Simulation summary

Q: What does HSE06 hybrid DFT give for NaAlSnS4 (I-4)?
A: The position of the strongest Raman peak (HSE06) is 266 1/cm, the HSE06 Raman efficiency of the most intense line above 50 cm⁻¹ is 514.7 10⁻⁹ per cm and steradian, the sum of HSE06 scattering efficiencies of all Raman peaks above 50 cm⁻¹ excluding longitudinal optical phonons is 1649.3 10⁻⁹ per cm and steradian, the fraction of the total integrated Raman intensity in the strongest peak (HSE06) is 31 % and the HSE06 maximum zone-center phonon frequency without the non-analytical term correction is 460 1/cm.